Calculated properties

SOGGA gives Rh replacing Pt (site 1 of 2) in TiSnPt₂S₈ (space group P2/m, #10) (1 of 4 replaced) a computed E_LUMO − E_HOMO of 0.000 eV. N12-SX gives the (010) face of CsHSe (space group P2₁/m, #11) (11.1 Å thick) (remark: doubtful: it includes the strain energy of another functional's geometry) a surface formation energy of 0.15 J/m².